Computed values

RbHgInI2 (C2/m) by r²SCAN+rVV10 → formation enthalpy -0.83 eV per atom
C11H9Cl2NO2 (P-1, #2) by r²SCAN+rVV10 → formation enthalpy -0.11 eV per atom
CuZnW2O8 (P1) by r²SCAN+U → formation enthalpy -1.91 eV per atom
Li2CdMnF6 (R3, #146) by r²SCAN+U → formation enthalpy -2.88 eV per atom
C7H6N4NiS2 (P2_1/c, #14) by r²SCAN+rVV10 → formation enthalpy 0.02 eV per atom
V5RhSi2 (P-4m2) by r²SCAN → formation enthalpy -0.61 eV per atom
La2Rh3Bi5 (Cmc2_1, #36) by r²SCAN+rVV10 → formation enthalpy -0.61 eV per atom
CeNpSe2S (Cmcm, #63) by r²SCAN+rVV10 → formation enthalpy -2.12 eV per atom
LiIn3Cl6 (Fm-3m) by r²SCAN+rVV10 → formation enthalpy -1.40 eV per atom
Ta14NbW (Cmmm, #65) by r²SCAN → formation enthalpy -0.01 eV per atom
LaMg14Ni (Amm2, #38) by r²SCAN → formation enthalpy 0.04 eV per atom
RbAg2TeBr8 (P-1, #2) by r²SCAN+rVV10 → formation enthalpy -0.63 eV per atom
BaNiSi (P4/nmm, #129) by r²SCAN+rVV10 → formation enthalpy -0.52 eV per atom
YHBr2 (R3m, #160) by r²SCAN+rVV10 → formation enthalpy -1.76 eV per atom
Mn2FeTaO6 (R3, #146) by r²SCAN+U → formation enthalpy -2.37 eV per atom
Hf5Rh2In4 (Pbam, #55) by r²SCAN → formation enthalpy -0.56 eV per atom
Sn3As2Te2S4 (R-3m, #166) by r²SCAN+rVV10 → formation enthalpy -0.25 eV per atom
RhIrZn2 (Fm-3m, #225) by r²SCAN → formation enthalpy -0.31 eV per atom
NaTl3Mn2Cl8 (P-3m1, #164) by r²SCAN+U+rVV10 → formation enthalpy -1.44 eV per atom
Ca3AuSn2 (P4/mmm, #123) by r²SCAN → formation enthalpy -0.74 eV per atom
ordered Ba0.5Sr0.5PdIn2 (Amm2, #38) by r²SCAN → formation enthalpy -0.68 eV per atom
Y4SiSeS2 (P2/m) by r²SCAN → formation enthalpy -1.92 eV per atom
TiNi12Sn3 (P4/mmm) by r²SCAN → formation enthalpy -0.21 eV per atom
Y6RhSb2 (P-62m) by r²SCAN+rVV10 → formation enthalpy -0.88 eV per atom
Cs3RbAu6S5 (P31m, #157) by r²SCAN+rVV10 → formation enthalpy -0.73 eV per atom
TiTaMoRu (F-43m) by r²SCAN → formation enthalpy -0.44 eV per atom
ordered LaTe0.5Se0.25S0.25 (P2/m, #10) by r²SCAN+rVV10 → formation enthalpy -2.10 eV per atom
ThNiSnH2 (P6_3/mmc, #194) by r²SCAN → formation enthalpy -0.59 eV per atom
TiTa2Si6 (C222, #21) by r²SCAN → formation enthalpy -0.50 eV per atom
Ba2BiScO5 (Cmc21) by r²SCAN → formation enthalpy -2.67 eV per atom
Ti2VCl6 (C2/m, #12) by r²SCAN+U+rVV10 → formation enthalpy -1.79 eV per atom
Cs5ClF4 (C2/m) by r²SCAN+rVV10 → formation enthalpy -2.77 eV per atom